DFT results

According to DFT (PBEsol), Co9 Fe1 in P-6m2 (+1.5% strain applied along the [1-100] axis) has a calculated electronic band gap of 0.00 eV.
At the HSE06@PBE level, ordered Mg0.75Cd0.25F2 in Pmmm (constrained to the Mg3ZnF8 lattice) shows a calculated electronic band gap of 7.21 eV.